With r2SCAN, we obtain for MoBe2 [Fd-3m] a position of the strongest Raman peak above 50 cm⁻¹ of 211 cm^-1 and a highest Γ-point phonon frequency without LO–TO splitting of 717 cm^-1. With r2SCAN, we obtain for Be2B2O5 [C2/c, #15] a position of the strongest Raman peak above 50 cm⁻¹ of 421 cm^-1, a Raman efficiency of the most intense line above 50 cm⁻¹ of 11.4 10⁻⁹ per cm and steradian, a total Raman scattering efficiency above 50 cm⁻¹ (excluding LO modes) of 35.8 10⁻⁹ per cm and steradian, a strongest-peak-to-total Raman area ratio A_peak/A_total of 32 % and a highest Γ-point phonon frequency without LO–TO splitting of 1394 cm^-1.